Computed values

* Ca5(PO4)3F (P63/m): HSE06 theoretical least direct gap 7.53 eV
* rhombohedral zinc silicofluoride (R-3, rhombohedral): HSE06 theoretical least direct gap 8.85 eV
* orthorhombic AlTiNbO<sub>6</sub> (Cmmm, orthorhombic): HSE06 theoretical least direct gap 3.37 eV
* triclinic Bi<sub>3</sub>SbO<sub>8</sub> (P-1, triclinic): HSE06 theoretical least direct gap 3.19 eV, theoretical band gap with spin-orbit coupling 2.96 eV, density 8.73 g/cm³, energy above competing phases 28 meV/atom